Calculated properties

1. bare GaN(10-10), etch step (*N)2(*NH)GaF → the surface without it + GaF(g) (GaF leaving; once the site has reacted with 1 HF), 0.99 nm² cell: r2SCAN+rVV10 (remark: it's only for a move to another site; the saddle may be that of another motion) Ga-N distance at the transition state (a bond that the reaction breaks, shortest of 3) 2.35 Å, Ga-N distance at the transition state (a bond that the reaction breaks, longest of 3) 5.42 Å
2. beta-Ga2O3 (C2/m), Be on Ga's site next to S on O's site, charge +1, on the Ga site with 4 O at 1.84 to 1.87 Å and the O site with 3 Ga at 1.84 to 1.94 Å, atom: Be with 3 O at 1.60 to 1.65 Å and 1 S at 2.14 Å, part of the defect: r2SCAN ΔSCF (remark: such values missed their lab check, which had only other elements) Be 1s core-level binding energy shift relative to substitutional Be on the Ga site in charge state -1 0.46 eV
3. defect complex of an oxygen vacancy and an added nitrogen atom near the a-Al2O3/a-In3GaZn2O8 heterointerface, at a depth of 0.4 Å in amorphous Al2O3 from interface 2: TASK (remark: one site in one model; shallow levels aren't counted; includes a wider rearrangement of the stack; a more oxidized form may be more stable) lowest-formation-energy charge state with the Fermi level at the valence band edge of amorphous In3GaZn2O8 5 e
4. reaction Co(CO)3(NO)* → Co(CO)2(NO)* + CO* on Si-terminated CoSi2(111) precovered with 3.6 CO per nm², slab area 1.12 × 10⁻¹⁴ cm² per cell: RPBE//rev-vdW-DF2 (remark: any barrier to entering the layer is left out) apparent activation energy relative to the gas-phase reactant 1.43 eV
5. anatase TiO2:B,F (1 B replacing Ti, 1 F replacing O, 16-formula-unit cell), most stable arrangement identified, P1 cell fully relaxed at 0 GPa, ideal anatase axis convention with a ≤ b: r2SCAN+rVV10 (remark: this method missed its lab check; the cell is polar, so this may be a frozen ferroelectric's response) soft-mode frequency along the a axis 264 cm^-1, wavenumber of the soft transverse optical phonon polarised along b 260 cm^-1, frequency of the c-polarised soft phonon 335 cm^-1, soft-mode share of the a-axis lattice permittivity 0.26, soft-mode fraction of the ionic dielectric constant along b 0.27, soft-mode fraction of the ionic dielectric constant along c 0.30
6. bare TiC(100) surface, ordered monolayer of the carboxylic acid C9H18O2 (R-COOH → RCOO* + ½ H2, R = octyl), grafting density 4.29 molecules/nm², 2 per simulation cell: rev-vdW-DF2 (remark: this kind of calculation missed its lab check; such changes were mostly too negative) work function change upon coating -0.50 eV
7. ZrN (Fm-3m), Ir on Zr's site, rich limits set by the pure elements or spontaneous vacancies, ignoring other compounds: DFT (r2SCAN) (remark: not checked against measurements) heat of solution of bulk iridium at the Zr-rich limit 5.00 eV, heat of solution of bulk iridium at the N-rich limit 2.79 eV
8. α-AlF3(01-12) at its fivefold site, reaction Al* + NMe3(g) → Al(NMe3)* at a top Al atom (originally bonded to 5 F), 1.92 nm² cell: ωB97M-V//r2SCAN+rVV10 (remark: not checked against measurements) ΔE_rxn for the ligand-uptake step -1.89 eV
9. individual aluminum atom adsorbed on the (110) surface of copper under an equibiaxial compressive strain of 3%: r2SCAN+rVV10 (remark: not checked against measurements; the adatom is metastable, as it's lower once it enters or rearranges the surface) hopping barrier along the easiest diffusion direction 0.148 eV, hopping diffusion barrier along the second easiest direction 1.240 eV, adatom–surface atom exchange barrier, E_ex 0.148 eV
10. cobalt monosilicide (#198), chlorine in an interstitial position (Cl_i), in equilibrium with Cl2 at 1 bar, compound phases excluded: RPBE on rescaled r2SCAN geometries (remark: not checked against measurements; the small cell strains the interstitial, raising its energy) base-10 logarithm of the solid solubility of chlorine at 100 °C in atoms per matrix atom -119.1, base-10 logarithm of the solid solubility of chlorine at 400 °C in atoms per matrix atom -68.2, base-10 logarithm of the solid solubility of chlorine at 800 °C in atoms per matrix atom -44.6
11. monoclinic HfO2(010) between Pt(111) electrodes, Hf atom (bonded to 7 O at 2.08 to 2.22 Å; 1.9 Å from the defect's centre; 5.1 Å into the monoclinic HfO2(010) from the electrode's outer plane) at an O vacancy (4.1 Å into the monoclinic HfO2(010) from the electrode's outer plane) in a stack: PBEsol ΔSCF on r2SCAN geometries (remark: atoms' shifts narrowly missed their lab check; one small model of the interface; atoms move off their sites; the defect has rebonded away from its first site; the oxide's binding energies are probably too high) Fermi-referenced Hf 4f binding energy of the solid minus the vacuum-referenced value for HfF4 gas -8.53 eV
12. amorphous In-Ga-Zn oxide (In:Ga:Zn = 10:1:1), O atom (bonded to 4 In; 3.43 Å from the defect) at interstitial H (charge -1; as a hydroxyl; nearest metals Zn at 2.5 Å, In at 2.6 Å, In at 2.8 Å, In at 2.9 Å and In at 3.3 Å): HSE06 on r2SCAN geometries (remark: such values missed their lab check; a learned potential made the glass; it may ionize in a larger cell; metals trap two of the electrons, and in HSE06 such forms are almost never as stable as charge +1) ¹⁷O C_Q 2.08 MHz
13. symmetric Σ5 [001] tilt grain boundary on the (210) plane of CsCl-type RuAl containing Mn in place of Al, with 0.84 solute atoms per square nanometre: r2SCAN + Landauer transport (remark: this method missed its lab check on pure metals' clean boundaries; what a magnetic solute adds depends strongly on the functional; may not be converged) specific resistance of the spin-up channel 3.75 fΩ m², AR_↓ 3.77 fΩ m²
14. pre-reactive complex for the protonolysis reaction ZrCl4 + CH3CH2OH → Zr(CH3CH2O)Cl3 + HCl in the gas phase, 2S+1 = 1: PBE0-D3(BJ)//ωB97X-D3(BJ) (remark: not checked against measurements) H − H(separated reactants) at 298 K -76.7 kJ/mol
15. monoclinic HfO2 (P21/c), Mg on Hf's site next to S on O's site, charge -1, spin 1/2, on the O site with 3 Hf at a mean 2.08 Å, about C1 symmetry, nucleus: Hf with 6 O at 2.09 to 2.22 Å and 1 S at 2.47 Å, 2.47 Å from the atom with the most spin: r2SCAN on HSE06 geometries (remark: this charge is never the stable one) integrated spin magnetization in the atom's Voronoi volume -0.001 electrons
16. layer of (001)-oriented m-HfO2 with an amorphous SiO2 underlayer, O atom (bonded to 4 Hf at 2.17 to 2.22 Å; 3.2 Å from the defect's centre; 2.6 Å into the monoclinic HfO2 from the interface) at an O vacancy (charge +1; spin moment 1 μB; 0.8 Å into the monoclinic HfO2 from the interface) in a stack: hybrid DFT (HSE06) (remark: one small model of the interface) ground-state IAO charge of O -0.80 e